Within transition-state theory on r²SCAN+rVV10, (cyclopentadienyl)tris(dimethylamido)hafnium adsorbed on a full inhibitor layer of CF3COOH (bound by CF3COOH → C2O2F3* + ½ H2; 6.3 per nm²) on pristine Ru(0001) (lateral cell area 1.57 nm², under 10 Pa of gas) (remark: not checked against measurements; the adsorbed precursor is ionized, so this holds only at about one per cell; with estimated vibrations) is found to have a log10 θ$_{eq}$ of the intact molecule at 250 °C, neglecting reactions of -7.4.
Bis(tert-butylimido)bis(dimethylamido)molybdenum adsorbed on amorphous Si3N4 with 4.3 NH2 and 4.3 NH per nm² (2.33 nm² cell, gas at 10 Pa) was studied in transition-state theory on r²SCAN+rVV10 (remark: not checked against measurements; one patch of a glass that a learned potential made; the slab has a lower form), where its log10 θ$_{eq}$ of the intact molecule at 250 °C, neglecting reactions equals -5.2.